{"formula": "gaseous InI3", "xc": "ωB97M-V//r2SCAN+rVV10", "remark": "only r2SCAN+rVV10 has a lab check's verdict", "E_dim per dimer (negative = bound) [eV]": -1.07}
{"formula": "gaseous AlFCl2", "xc": "rev-vdW-DF2//r2SCAN+rVV10", "remark": "only r2SCAN+rVV10 has a lab check's verdict", "E_dim per dimer (negative = bound) [eV]": -1.80}
{"formula": "gaseous GaI3", "xc": "ωB97M-V//r2SCAN+rVV10", "remark": "only r2SCAN+rVV10 has a lab check's verdict", "E_dim per dimer (negative = bound) [eV]": -0.79}